DFT results

With PBEsol+D3, we obtain for InGa7Se7S (P3m1) (at 3 GPa) (remark: doubtful) an effective mass of electrons of 0.34 m_e.